First-principles data

CdZn2S2Se (space group P3m1), (11-20) surface, 3.9 Å film by r2SCAN → surface energy σ 0.3 J m⁻²